Calculated properties

Hg2PbTe3 (space group Cmc2_1); HSE06; theoretical band gap 1.6 eV
Hf2CoCu3Al2 (space group P3m1), +1.6% uniaxial strain along [11-20]; HSE06; theoretical band gap 0.0 eV
BaBi2In2O7 (space group R32); HSE06; theoretical band gap 4.3 eV
RuIrNi3Al5 (space group P-1), P-1 order with 33% unlike pairs; HSE06 (remark: doubtful: it includes the strain energy of another functional's geometry); ΔE relative to the Cm configuration 1.854 meV/atom
Ba2ZnF6 (space group I4/mmm); PBEsol; theoretical band gap 4.8 eV
NiPdSn2 (space group P2_1/m); PBEsol (remark: without LO-TO splitting); top zone-centre optical mode 206 cm⁻¹
Zn7CuO8 (space group P4/mmm), -2% biaxial strain in the (110) plane; HSE06; net magnetic moment μ 0.1 μB/atom
CoPt2AgAl4 (space group Pmmm); LDA; net magnetic moment μ 0.0 μB/atom
Ba4SbO6 (space group R-3c); HSE06; atomic volume 19 A^3/atom
Rb2Ag2ZrSe4 (space group C222), at 1 GPa; PBEsol; onset of the high-absorption region (α ≥ 10/μm) 2.542 eV; optical reflectance for 589 nm light 25.71 %; refractive index n (λ = 589 nm) 3.051; extinction coefficient k at 589 nm 0.132; refractive index n (λ = 193 nm) 2.088; extinction coefficient k at 193 nm 1.470
Ti2WSe6 (space group C2/m); rev-vdW-DF2; atomic volume 22 A^3/atom
BaSrZn2Cl8 (space group I-4); PET-OMat-S (machine-learned potential); formation energy -2.0 eV/atom